Calculated properties

Compound, Space group, Case, Functional, Result, experiment
BiNbO4, "Cmc21, orthorhombic", -1% [100] uniaxial strain, PBEsol, theoretical band gap 2.31 eV, unstrained BiNbO4 (phase not stated): band gap = 3.5 eV
HfZrW4, "F-43m, cubic", -, PBEsol, energy of formation -0.15 eV per atom, -
Sc2GaAlN4, "I-4, tetragonal", -, LDA, mean electron mass 1.81 electron masses, -
HfZr3Ni2Ge2Si2, "Cm, monoclinic", at 5 gigapascals, PBEsol, density of states within about 0.2 eV of the Fermi level 0.564 states/eV per atom, -